Simulation summary

formula; space group; system; experiment; theory; result
SnTi2SrO6; #225; -; -; r2SCAN with the gap of HSE06, with independent particles; "Im(ñ) of the film at 248 nm 1.47; optical constant n of the film at a wavelength of 248 nm 3.27"
CuRbTeS3; #31; -; -; r2SCAN+rVV10; "G 13 GPa; elastic modulus 33 GPa"
B3O2F5; #4; -; -; DFT-r2SCAN; "G 17 GPa; elastic modulus 40 GPa"
InCdCsSb2; #156; -; -; r2SCAN+rVV10; incompressibility 28 GPa
Be3Cu12Si4; #220; -; -; DFT-r2SCAN; incompressibility 161 GPa
Bi2S3 (bismuth(III) sulfide); #62; -; formation enthalpy -143.1 kJ/mol (orthorhombic, 298 K); HSE06+D3; formation energy from the elements -0.43 eV/atom
PbSr3Se2S2; #123; start: r²SCAN, carriers: holes; -; G₀W₀@r2SCAN, with spin-orbit coupling where it matters, at 300 K; G0W0 hole density-of-states effective mass 0.16 m0
CdP2; Cmc21; -; -; r2SCAN+rVV10; formation energy from the elements -0.07 eV/atom
C14 Laves phase Au2K; #194; -; -; DFT-r2SCAN; incompressibility 62 GPa
CuBTe2; I-42d; -; -; an optimally tuned hybrid with spin-orbit coupling; calculated band gap 1.72 eV
CuBe4O5; C2; -; -; r2SCAN+U, with HSE06's ε∞; static relative permittivity 12.9
Cu2SrS2(01-11) surface; #164; -; -; DFT-r2SCAN; ionization energy 3.48 eV
Cs2Te2; #55; temperature: 600, bands: hse06, doping: 21; -; Boltzmann transport at a constant relaxation time (r2SCAN's bands fitted to HSE06's, with spin-orbit coupling); "CRTA Seebeck coefficient α at a p-type doping level of 10²¹ cm⁻³ and 600 K 132 uV/K; m*_cond (p = 10²¹ cm⁻³, T = 600 K) 2.34 m0; Nv*K* (p = 10²¹ cm⁻³, T = 600 K) 1.1; maximum p-type power factor at 600 K (τ = 10 fs) 21.0 μW/(cm K²); best-axis power factor S²σ at optimal hole doping at 600 K for a relaxation time of 10 fs 41.1 μW/(cm K²); peak σS² along the most favourable axis relative to σS² along the least favourable axis at equal p-type doping (600 K) 10.6"
Cd2AuInTe4; Pmn21; -; -; r2SCAN+rVV10; "G 14 GPa; elastic modulus 39 GPa"
Be3NiMoTa(11-23) surface; #160; no spin; -; DFT-r2SCAN; specific surface energy 2.91 J/m2
ZnSb2O4; P42/mbc; temperature: 900, bands: hse06, carriers: electrons, doping: 19; -; strained cells' levels (r2SCAN, without spin-orbit coupling); electron deformation potential 3.0 eV